Simulation summary

1. isolated slab with 5 metal-atom layers built from bulk P21/c HfO2 in the (111) orientation, 1 HF adsorbed on each surface per 49 Å² cell: r2SCAN+rVV10 (remark: not checked against measurements; sensitive to the arrangement of H; the k-mesh can miss a band edge) χ (bulk CBM, two-surface average) 3.18 eV
2. isolated slab with 6 metal-atom layers built from bulk P21/c Hf0.5Zr0.5O2 in the (100) orientation, layered Hf/Zr ordering, 4 adsorbed H2O per face, 27 Å² surface cell: HSE06 on r2SCAN+rVV10 geometries (remark: not checked against measurements; some molecules are loosely bound and turn easily; sensitive to the arrangement of H; the k-mesh can miss a band edge) electron affinity from the bulk band edge for the surface with the higher vacuum level 3.22 eV, bulk-referenced electron affinity (lower-vacuum-level side) 3.13 eV